First-principles data

reactant complex of the gas-phase abstraction Co(acac)2 + O → Co(CH3C(O)CHC(CH2)O)(acac) + OH, sextet; acac: acetylacetonate | ωB97X-D3(BJ) | carbon–hydrogen distance for the bond that the reaction cleaves 1.10 Å | MBO of the C–H bond that breaks in the reaction 0.95 | d(O–H) for the bond formed by the reaction 4.54 Å | O-H MBO (bond formed on reaction) 0.00
R3m InGaZnO₄ with 11.1% of the Zn atoms replaced by Ta (1.4×10²¹ cm⁻³), Ga and Zn on separate crystal planes, periodically arranged neutral dopants, cell fixed to the undoped r2SCAN one, site point group m, spin-orbit interaction omitted | LAK on r²SCAN geometries (remark: not checked against measurements; another form is close in energy, and other methods may prefer it) | rigid-band Fermi level above the CBM of the pristine host at the same electron density 1.848 eV | N(EF) of the undoped host with rigid bands filled to the same electron concentration 3.1e+21 per eV per cm³
amorphous HfOF₂, reaction Hf* + F* + Hacac(g) → Hf(acac)* + HF(g) at a top Hf atom (originally bonded to 6 F), in-plane supercell area: 1.39 nm2 | r²SCAN+rVV10 (remark: not checked against measurements; one site of one small amorphous model) | reaction energy of the ligand's uptake -0.63 eV
wurtzite Al0.75Sc0.25N with Zn on 4.17% of the cation sites and Si on 4.17% of the cation sites, stress-free, one quasi-random Al32Sc12Si2Zn2N48 cell, lowest unconstrained path found for polarization reversal in 48 formula units | DFT-r2SCAN (remark: not checked against measurements) | barrier height for polarization switching 75.2 meV per formula unit